DFT results

MgZn4Se5 in #160; PBEsol (remark: doubtful); κ_L,c(300 K): 9.308 W/(m·K)
Mg2CdO3 in #164; r²SCAN (remark: doubtful); κ_L,c(300 K): 8.186 W/(m·K)